Calculated properties

Formula, Symmetry, Case, Method, Remark, Result
gas-phase conversion of SiCl2I2 to SiClI3 via protonolysis by HI with release of HCl, -, -, r2SCAN-D4//ωB97X-D3(BJ), -, molar reaction enthalpy Δ_rH at T = 298 K 16.9 kJ/mol
4H-CSi, -, "Al–Al defect pair (AlSi–AlSi), in its lowest form at each charge", DFT (r2SCAN), the pair may not be bound; not checked against measurements, "relaxation volume in charge state -2 with the Fermi level at the valence band maximum 7.6 Å^3; relaxation volume in charge state -2 with the Fermi level at the conduction band minimum 6.9 Å^3; rate of change of the formation energy with equibiaxial tensile strain in (001), charge -2, Fermi level at the top of the valence band -141 meV/%; lowest slope of formation energy vs. tensile strain among defect orientations, uniaxial stress along [100], charge -2, Fermi level at the valence band maximum -57 meV/%; max ∂E_form/∂ε for [100] uniaxial stress, tension positive, maximum taken over orientations, charge state q = -2, ε_F = VBM -55 meV/%"
"hydroxylated m-HfO2(-111) surface (OH coverage: 2.3 nm⁻² terminal, 2.3 nm⁻² bridging)", -, "band of the bend of CH bonded to two C and Ru (the 2nd highest in wavenumber of 6 such; one mode per cell) at the reacting site after the step O-H* + RuCp2 → O-Ru(C5H5)* + CpH, 1.3 nm² cell", r2SCAN+rVV10, such values missed their lab check in r2SCAN+rVV10; the product may have lower forms, ω_harm 1263 cm⁻¹; harmonic wavenumber after deuteration (H → D) 990 cm⁻¹
Ti, P63/mmc, "migration of the Ar interstitial, at the highest saddle for diffusion in three dimensions, Ar next to 6 Ti, host Ti displaced off the lattice sites", DFT (r2SCAN), -, "ħω of Ar (softer of two modes perpendicular to the path, fixed host) 24 meV; higher Ar vibrational frequency ħω normal to the jump path in a rigid host lattice 34 meV"
N5Ta4, I4/m, "H at an interstitial site (H_i), most stable site, H taken from H2 gas", r2SCAN+rVV10 on rescaled r2SCAN geometries, not checked against measurements, solution energy without ZPE correction 1.18 eV; E_sol incl. r2SCAN ZPE 1.35 eV
"thermal-mode ALD Ru on Ru(10-11) (precursor: Ru(1,3-CHD)(CO)3, co-reactant: CH3OH)", -, "doses: 10 Pa for 2 s then 100 Pa for 10 s, with 5 s purges, chd: 1,3-cyclohexadiene", a mean-field microkinetic model on RPBE//rev-vdW-DF2 (worse than guessing on published processes), "this model missed its lab check; the precursor already loosens a ligand as it lands; the model has no sink for the precursor's carbon, so any that stays limits growth; unlimited, CVD-like growth from an endless supply of gas, with solid C favoured", net areal density of Ru atoms added per cycle at 200 °C 2000 atoms/nm²; net areal density of Ru atoms added per cycle at 300 °C 0.20 atoms/nm²
a-In–Ga–Zn–O with cation ratio In:Ga:Zn = 1:4:1, -, "O atom (bonded to 3 In; 2.38 Å from the defect) at interstitial H (charge -1; as a hydroxyl; nearest metals Ga at 2.4 Å, In at 2.7 Å, Ga at 3.0 Å, Ga at 3.3 Å and Ga at 3.4 Å)", LAK on r2SCAN geometries, "such values missed their lab check; a learned potential made the glass; metals trap two of the electrons, and in HSE06 such forms are almost never as stable as charge +1; includes a lasting rearrangement of the glass", oxygen-17 quadrupolar coupling C_Q 4.56 MHz
a regular O atom near the interface of HfO2 on Si(001), -, "0.3 Å into the amorphous HfO2 from interface 1, the upper (001) face of Si against HfO2, total charge +1, reaction: H in a bond of the channel → H on the interface's O", DFT (r2SCAN), one path at one site in one model; not checked against measurements, energy of reaction (final minus initial state) 0.71 eV
zircon-type HfO4Si, -, Cu at an interstitial site (Cu_i), hybrid DFT (HSE06), a lower state may be missing; the carriers may be the host's own; a further charge may be stable; this method missed its lab check, max. stable charge state q 2 e; lowest stable charge state q -1 e
aqueous-phase silicon–germanium bond oxidation of Si(OH)3-GeH3 (a model cluster for SiGe) with H2O2 as the oxidant and F⁻ present, -, "3 further explicit waters, etchant at 1 mol/L, its parts already together, multistep oxidation", r2SCAN-D4/SMD//B3LYP-D4, this method missed its lab check; ωB97M-V's barriers for Ge and SiGe are far above those from measured etch rates, "free energy of activation ΔG_act (25 °C, max. rise from reactants or any prior minimum) 33.1 kJ/mol; base-10 logarithm of the per-bond Eyring rate in s⁻¹ at 25 °C and a pre-associated etchant concentration of 1 mol L⁻¹ 7.0"
(101) surface of α-cristobalite SiO2 with 4.9 Q³ silanols/nm², -, "band of the antisymmetric Si-O stretch of O bonded to two Si (one mode per cell) at the reacting site after the step O-H* + SiMe3(OEt) → O-SiMe2(OEt)* + CH4, 1.6 nm² cell", DFT-PBEsol, such values missed their lab check in r2SCAN+rVV10; the product may have lower forms, ω_harm 1164 cm⁻¹
amorphous InGaZnO4 surface at a coverage of 6.9 OH per nm², -, "O atom (in C2H7O3Sn; bonded to C and Sn, and to In of the surface) of the adsorbed product of the step O-Sn(OMe)3* + H2O → O-Sn(OH)(OMe)2* + MeOH (earlier: Sn(OMe)4 monomer binds at O-H and loses OMe as MeOH), coverage 0.86 per nm²", PBEsol ΔSCF on r2SCAN+rVV10 geometries, "its lab check passed, but had no case like this; one small patch, and a learned potential made the glass; the surface is metastable, as it has a lower form; the product may have lower forms", binding energy E_b of the oxygen 1s level with respect to the vacuum level of the surface without adsorbates (calibrated to one measured line) 536.58 eV; oxygen 1s core-electron binding energy shift (ΔCEBE) from the same level in the substrate 1.94 eV
bare Mo(110), -, "F atom (in C2H6FSi; bonded to Si, and to Mo of the surface) of reacted SiMe3F (split into C2H6FSi (on Mo) and CH3 (on Mo)), coverage 0.89 per nm²", r2SCAN+rVV10, other products may be lower, F-Si bond distance 1.70 Å; length of the F-Mo bond to the substrate 2.32 Å; height h above the top non-H atom of the adsorbate-free slab 2.3 Å
a-In–Ga–Zn–O with cation ratio In:Ga:Zn = 1:3:2, -, "O atom (bonded to 1 In, 1 Ga and 2 Zn; 2.64 Å from the defect) at an O vacancy (charge +2; the missing O was bonded to 1 In, 2 Ga and 1 Zn; nearest metals In at 2.0 Å, Ga at 2.3 Å, Zn at 2.4 Å, Ga at 2.4 Å and In at 2.7 Å)", LAK on r2SCAN geometries, such values missed their lab check; a learned potential made the glass; includes a lasting rearrangement of the glass, oxygen-17 quadrupolar coupling C_Q 2.63 MHz
a free-standing (001) film of 2 cation layers cut from α-PbO2-type (Pbcn) SnO2, -, "indexed on a 4.7 × 5.7 × 5.2 Å cell, bare", r2SCAN+rVV10, "not checked against measurements; the film left that phase as it relaxed, and what it became depends on the search", "average Bader charge per cation in cation layer 1 from each surface, both sides averaged 2.47 e"
Ti(CH3CH(CH3)O)4/SiH3Cl thermal ALD of TiSi2 on Si/Ti-terminated C54-TiSi2(131) (a < b < c setting), -, "doses: 10 Pa for 2 s then 100 Pa for 10 s, with 5 s purges", a mean-field microkinetic model on RPBE//rev-vdW-DF2 (worse than guessing on published processes), "this model missed its lab check; growth from the precursor alone may be false; the model has no sink for the precursor's carbon, so any that stays limits growth; saturation is unsure, as dense layers rebuild the surface; no growth of TiSi2, with solid SiC favoured; that may be false, as this functional puts deposition too far uphill; the precursor alone deposits more if its residues can form a compound", net areal density of Si atoms added per cycle at 300 °C 0.00 atoms/nm²; net areal density of Ti atoms added per cycle at 300 °C 0.00 atoms/nm²; net areal density of Si atoms added per cycle at 400 °C 0.00 atoms/nm²; net areal density of Ti atoms added per cycle at 400 °C 0.00 atoms/nm²